Relaxed structures from a DFT study of the reaction Sn* + 2 B(CH3)3(g) → [2 B in Sn's place, with 2 CH3 adsorbed]* + Sn(CH3)4(g) at a top Sn atom (originally bonded to 5 O) on bare rutile SnO2(110)

They can include metastable forms and reference structures, such as a clean host or a free molecule. Learned potentials proposed many of the starting structures, and made any amorphous part.

A slab (B2C2H6O96Sn47), relaxed in r2SCAN+rVV10 with the first 72 atoms held:
153
Lattice="11.7086 0 0 4.0184 10.9974 0 0 0 32.5" pbc="T T F"
O 7.163 0.916 6
O 9.784 2.749 6
O 12.405 4.582 6
O 3.318 6.415 6
O 5.939 8.248 6
O 8.56 10.081 6
Sn 5.852 0 7.164
Sn 8.473 1.833 7.164
Sn 11.095 3.666 7.164
Sn 13.716 5.498 7.164
Sn 4.628 7.331 7.164
Sn 7.25 9.164 7.164
O 9.682 0.104 7.285
O 4.644 1.728 7.286
O 12.303 1.937 7.285
O 7.265 3.561 7.286
O 3.216 3.77 7.285
O 9.886 5.394 7.286
O 5.837 5.603 7.285
O 12.507 7.226 7.286
O 8.458 7.436 7.285
O 3.42 9.059 7.286
O 11.079 9.269 7.285
O 6.041 10.892 7.286
Sn 11.706 0 7.57
Sn 2.619 1.833 7.57
Sn 5.24 3.666 7.57
Sn 7.861 5.498 7.57
Sn 10.482 7.331 7.57
Sn 13.104 9.164 7.57
O 7.163 0.916 8.616
O 9.784 2.749 8.616
O 12.405 4.582 8.616
O 3.318 6.415 8.616
O 5.939 8.248 8.616
O 8.56 10.08 8.616
O 11.706 0 9.556
O 2.619 1.833 9.556
O 5.24 3.666 9.556
O 7.861 5.499 9.556
O 10.482 7.332 9.556
O 13.103 9.165 9.556
Sn 7.163 0.916 10.634
Sn 9.784 2.749 10.634
Sn 12.405 4.582 10.634
Sn 3.317 6.415 10.634
Sn 5.939 8.248 10.634
Sn 8.56 10.081 10.634
O 9.226 0.756 10.745
O 5.099 1.077 10.744
O 11.847 2.589 10.745
O 7.72 2.91 10.744
O 2.76 4.421 10.745
O 10.341 4.743 10.744
O 5.381 6.254 10.745
O 12.962 6.576 10.744
O 8.002 8.087 10.745
O 3.875 8.409 10.744
O 10.623 9.92 10.745
O 6.496 10.242 10.744
Sn 1.308 0.916 10.898
Sn 3.929 2.749 10.898
Sn 6.551 4.582 10.898
Sn 9.172 6.415 10.898
Sn 11.793 8.248 10.898
Sn 14.414 10.081 10.898
O 11.706 0 12.166
O 2.619 1.833 12.166
O 5.24 3.666 12.166
O 7.861 5.498 12.166
O 10.482 7.331 12.166
O 13.104 9.164 12.166
O 7.205 0.928 12.723
O 5.918 8.218 12.719
O 8.574 10.065 12.704
O 9.807 2.769 12.78
O 12.387 4.593 12.776
O 3.29 6.42 12.765
Sn 5.864 0.012 13.95
Sn 7.236 9.167 13.949
O 4.695 1.668 14.075
Sn 8.505 1.851 14.061
O 7.315 3.512 14.128
Sn 11.107 3.667 14.118
O 3.191 3.807 14.126
Sn 2.01 5.483 14.077
O 5.779 5.655 14.129
Sn 4.603 7.322 14.051
O 8.41 7.496 14.128
O 3.452 9.01 14.143
O 11.041 9.331 14.131
O 6.074 10.829 14.07
Sn 11.708 0.006 14.237
O 9.64 0.153 14.155
Sn 2.634 1.816 14.223
O 12.283 1.989 14.161
Sn 5.247 3.654 14.232
O 9.925 5.361 14.216
Sn 7.848 5.498 14.206
O 12.515 7.166 14.19
Sn 10.467 7.347 14.22
Sn 13.108 9.155 14.209
O 7.123 0.919 15.321
O 5.953 8.294 15.312
O 8.554 10.099 15.304
O 12.459 4.552 15.432
O 9.788 2.761 15.481
O 3.267 6.464 15.455
O 11.708 0.027 16.242
O 2.771 1.591 16.213
O 5.286 3.6 16.234
O 7.759 5.533 16.2
O 13.089 9.116 16.221
O 10.348 7.505 16.263
B 12.84 4.21 16.848
O 2.594 4.265 16.98
O 12.121 2.975 17.225
Sn 7.143 1.01 17.3
Sn 5.858 8.341 17.291
Sn 8.422 10.28 17.266
O 5.419 6.376 17.406
O 9.107 0.734 17.467
Sn 9.917 2.759 17.548
O 10.184 4.901 17.533
Sn 3.384 6.212 17.494
Sn 8.902 6.522 17.542
Sn 11.693 8.446 17.542
Sn 1.257 1.071 17.637
Sn 3.86 2.786 17.618
O 7.709 2.903 17.638
O 3.9 8.429 17.602
O 5.143 1.121 17.677
Sn 6.497 4.592 17.685
O 12.492 5.404 17.698
O 7.939 8.297 17.653
O 10.457 10.032 17.672
Sn 14.411 10.105 17.682
O 6.44 10.259 17.653
B 11.226 5.66 18.002
O 10.825 6.862 18.622
O 11.554 0.284 18.798
O 2.61 1.864 18.843
O 4.943 3.992 18.77
O 13.049 9.074 18.804
O 7.738 5.64 18.856
C 2.891 6.279 19.559
C 10.08 2.83 19.672
H 13.873 7.071 19.72
H 2.519 5.293 19.821
H 11.119 3.031 19.927
H 9.419 3.636 19.988
H 9.781 1.868 20.076
H 3.835 6.492 20.056
